{"compound": "NaCeSnCl6", "space_group": "P-31c", "method": "r²SCAN+U shifted to the HSE06 gap", "refractive index at 589 nm (across c)": 1.79, "refractive index at 589 nm (along c)": 1.77}